First-principles data

formula, space group, system, method, result
GaAl7N8, No. 8, "boron substituting for aluminum, an ordered alloy, on the 4b site with 4 N neighbours at a mean 1.89 Å", DD-RSH-CAM, distance between B and its nearest neighbor N in the +2 charge state 1.58 Å; B dopant offset from the lattice site at q = +2 0.18 Å; distance between B and its nearest neighbor N in the 0 charge state 1.65 Å; B dopant offset from the lattice site at q = 0 0.02 Å
beta-trisilicon tetranitride, -, interstitial boron, HSE06, distance between B and its nearest neighbor N in the +3 charge state 1.44 Å; distance between B and its nearest neighbor N in the +2 charge state 1.51 Å; distance between B and its nearest neighbor N in the -3 charge state 1.64 Å
ScAl7N8, No. 8, "boron substituting for nitrogen, an ordered alloy, on the 2a site with 4 Al neighbours at a mean 1.94 Å", DD-RSH-CAM, distance between B and its nearest neighbor N in the +4 charge state 1.47 Å; B dopant offset from the lattice site at q = +4 1.89 Å; distance between B and its nearest neighbor Al in the +1 charge state 2.20 Å; B dopant offset from the lattice site at q = +1 0.03 Å; distance between B and its nearest neighbor Al in the 0 charge state 2.12 Å; B dopant offset from the lattice site at q = 0 0.03 Å